First-principles data

* LaYFe2CGe2 (No. 8), neutral vacancy on the Ge sublattice (site 1 of 2), 28-atom cell, from the pure elements: MACE-MPA-0 (machine-learned potential) formation energy 2.72 eV
* CaPtAs (P-6m2), neutral Ca vacancy, 24-atom cell, from the pure elements: PBEsol formation energy 3.97 eV
* Hf2Pt2AlSb (Fdd2), neutral Hf vacancy, 24-atom cell, from the pure elements: r²SCAN formation energy 4.49 eV
* HfNi11P (No. 12), neutral vacancy on the Ni sublattice (next to 2 Hf, 9 Ni and 1 P), 26-atom cell, from the pure elements: HSE06 (remark: doubtful: it includes the strain energy of another functional's geometry) formation energy 0.84 eV
* ScZnIn2 (No. 123), neutral vacancy on the In sublattice, 32-atom cell, from the pure elements: PBEsol (remark: doubtful) formation energy 1.53 eV
* RbLiSiF6 (No. 149), neutral vacancy on the F sublattice, 27-atom cell, from the pure elements: SevenNet-l3i5 (machine-learned potential) formation energy 5.18 eV
* SrPd2Au4 (No. 139), neutral vacancy on the Sr sublattice, 28-atom cell, from the pure elements: BLYP (remark: doubtful: it includes the strain energy of another functional's geometry) formation energy 3.12 eV
* VCoPt14 (No. 123), neutral B interstitial, 32-atom cell, from the pure elements: MACE-MPA-0 (machine-learned potential) formation energy -0.03 eV